Simulation summary

At the PBE+D4 level, Zn3HgTe4 (space group Amm2) (Ima2 order) (remark: doubtful: it includes the strain energy of another functional's geometry) shows an energy relative to the P-43m order of 4.565 meV/atom.

At the WC level, Al3InN4 (space group Amm2) (Imm2 order) (remark: doubtful: it includes the strain energy of another functional's geometry) shows an energy relative to the P-43m order of 21.70 meV/atom.